Compound; System; Functional; Remark; Result
the reaction AlI* + H* → Al* + HI* on Al/Rh-terminated RhAl(110); -; optB88-vdW//rev-vdW-DF2; "the same calculation in rev-vdW-DF2 missed its lab check; probably too high; only an estimate, as no saddle converged"; barrier height from the separately adsorbed reactants 2.35 eV
reaction Rh(hfac)(CO)2* + H* → Rh(CO)2* + Hhfac* on Rh(111); Hhfac: hexafluoroacetylacetone (enol), hfac: hexafluoroacetylacetonate; optB88-vdW//rev-vdW-DF2; "the same calculation in rev-vdW-DF2 missed its lab check; the saddle is only one stage's, and another may be higher; DFT didn't follow the whole path"; barrier height from the separately adsorbed reactants 1.23 eV
the reaction AlH3* + NiCl2* → AlH3Cl* + NiCl* on Al/Ni-terminated NiAl(110); -; RPBE//rev-vdW-DF2; "the saddle has no imaginary mode on a rigid slab; close to its periodic image, so may depend on the cell's size; the saddle is only one stage's, and another may be higher; DFT didn't follow the whole path"; barrier height from the separately adsorbed reactants 0.30 eV
conversion of surface-bound Al(CH3)3 and MoO2Cl2 into surface-bound Al(CH3)3Cl and MoO2Cl on Mo(111); -; RPBE//rev-vdW-DF2; only an estimate, as no saddle converged; barrier height from the separately adsorbed reactants 2.54 eV
the reaction HI* + O* → OH* + I* on Ru(0001) precovered with 11.8 O per nm²; 1.02 nm² cell; RPBE//rev-vdW-DF2; -; "barrier height from the separately adsorbed reactants 0.33 eV; ETS − E(separately adsorbed products) 1.49 eV; transition-state energy relative to that on the clean surface, both referenced to the gas phase 1.81 eV"
Cl* + H2O* → OH* + HCl* on Al-terminated θ-CuAl2(001); -; optB88-vdW//rev-vdW-DF2; "the same calculation in rev-vdW-DF2 missed its lab check; a lower minimum lies just before the saddle"; barrier height from the separately adsorbed reactants 0.60 eV
the reaction N2H4* + Cl* → NH2NH* + HCl* on Cu(111); -; rev-vdW-DF2; "this method missed its lab check; a lower minimum lies just before the saddle; the top lies below the separated reactants or products"; barrier height from the separately adsorbed reactants 1.13 eV
surface reaction Al(N(CH3)2)2(ads) + Ti(CH3)Cl3(ads) → Al(N(CH3)2)2Cl(ads) + Ti(CH3)Cl2(ads) on Al-terminated γ-TiAl(110); -; RPBE//rev-vdW-DF2; "close to its periodic image, so may depend on the cell's size; a lower minimum lies just before the saddle"; barrier height from the separately adsorbed reactants 0.71 eV
reaction Ti(CH3CH(CH3)O)3(NH)* + H* → Ti(CH3CH(CH3)O)2(NH)* + CH3CH(CH3)OH* on N/Ti-terminated TiN(100); -; RPBE//rev-vdW-DF2; "the saddle is only one stage's, and another may be higher; DFT didn't follow the whole path"; barrier height from the separately adsorbed reactants 0.93 eV
removal of one Cl from adsorbed cyclopentadienyltitanium trichloride by AlCl3* to give CpTiCl2* and AlCl4* on Al-terminated Al3Ti(110); -; rev-vdW-DF2; "this method missed its lab check; a lower path, on which other bonds change too, may exist"; barrier height from the separately adsorbed reactants 0.50 eV
conversion of adsorbed CH2CHCHCHO and adsorbed oxygen into adsorbed CH2CHCHCO and adsorbed OH on Ir(211); -; RPBE//rev-vdW-DF2; a much lower path may exist; barrier height from the separately adsorbed reactants 2.57 eV
conversion of adsorbed CoCl2 and adsorbed zinc into adsorbed CoCl and adsorbed ZnCl on Co(0001); -; r2SCAN+rVV10//rev-vdW-DF2; "the same calculation in rev-vdW-DF2 missed its lab check; the saddle is only one stage's, and another may be higher; DFT didn't follow the whole path; the saddle is mainly another motion than the bond's breaking"; barrier height from the separately adsorbed reactants 0.16 eV
reaction Co(acac)* + H* → Co* + Hacac* on Si-terminated CoSi2(111); Hacac: acetylacetone (enol), acac: acetylacetonate; rev-vdW-DF2; this method missed its lab check; barrier height from the separately adsorbed reactants 1.09 eV
conversion of adsorbed CCHCH(O)CH2CC and adsorbed oxygen into adsorbed CCCH2CH(O)CC and adsorbed OH on W(110); -; optB88-vdW//rev-vdW-DF2; the same calculation in rev-vdW-DF2 missed its lab check; barrier height from the separately adsorbed reactants 2.02 eV
H2_ads + Cl_ads -> HCl_ads + H_ads on RuAl(100) (Al-terminated); -; rev-vdW-DF2; "this method missed its lab check; probably too high; only an estimate, as no saddle converged; the top lies below the separated reactants or products"; barrier height from the separately adsorbed reactants 1.39 eV
reaction CoCp2* + H* → Co(Cp)* + CpH* on Al/Co-terminated CoAl(110); -; optB88-vdW//rev-vdW-DF2; "the same calculation in rev-vdW-DF2 missed its lab check; the program warned about an electronic state; the path may rise further; a lower path, on which other bonds change too, may exist; only an estimate, as no saddle converged"; barrier height from the separately adsorbed reactants 1.45 eV
reaction Ni(EtCp)* + O* → Ni(cyclo[C(CHCH3)CHCHCHCH])* + OH* on Ni(111); -; optB88-vdW//rev-vdW-DF2; "the same calculation in rev-vdW-DF2 missed its lab check; the barrier may be too low, as DFT didn't follow the whole path"; barrier height from the separately adsorbed reactants 0.88 eV
the reaction Ta(CH3)3Cl2* + H* → Ta(CH3)2Cl2* + CH4* on Si-terminated TaSi2(10-12); -; r2SCAN+rVV10//rev-vdW-DF2; the same calculation in rev-vdW-DF2 missed its lab check; barrier height from the separately adsorbed reactants 0.98 eV
H2O(a) + Cl(a) → HCl(a) + OH(a) on Mo3Si(110) (Si-terminated); -; optB88-vdW//rev-vdW-DF2; the same calculation in rev-vdW-DF2 missed its lab check; barrier height from the separately adsorbed reactants 0.62 eV
hexagonal MoSi2(10-11) surface reaction NH3(ad) + Cl(ad) → NH2(ad) + HCl(ad) (Si termination); -; RPBE//rev-vdW-DF2; the barrier may be too low, as DFT didn't follow the whole path; barrier height from the separately adsorbed reactants 1.14 eV
reaction Co(Me-amd)2* + H* → Co(Me-amd)* + HMe-amd* on Co/Si-terminated CoSi(100); HMe-amd: N,N'-dimethylacetamidine, Me-amd: N,N'-dimethylacetamidinate; optB88-vdW//rev-vdW-DF2; "the same calculation in rev-vdW-DF2 missed its lab check; the barrier may be too low, as DFT didn't follow the whole path; the barrier may be far too high, as the path may not begin at the reactant's lowest pose"; barrier height from the separately adsorbed reactants 1.32 eV
the reaction SiBr* + H* → HBr* + Si* on Si-terminated TiSi(210) (axes b < c < a); -; r2SCAN+rVV10//rev-vdW-DF2; "the same calculation in rev-vdW-DF2 missed its lab check; only an estimate, as no saddle converged"; barrier height from the separately adsorbed reactants 1.17 eV
the reaction Ta(NH2)I* + H* → Ta(NH2)* + HI* on N-terminated ε-TaN(10-11); -; r2SCAN+rVV10//rev-vdW-DF2; "the same calculation in rev-vdW-DF2 missed its lab check; only an estimate, as no saddle converged; the top lies below the separated reactants or products"; barrier height from the separately adsorbed reactants 2.54 eV
reaction Ti(CH3)Cl3* + SiH3* → Ti(CH3)Cl2* + SiH3Cl* on Si-terminated C49-TiSi2(021) (axes a < c < b); -; RPBE//rev-vdW-DF2; "the barrier may be too low, as DFT didn't follow the whole path; DFT didn't follow the whole path"; barrier height from the separately adsorbed reactants 1.84 eV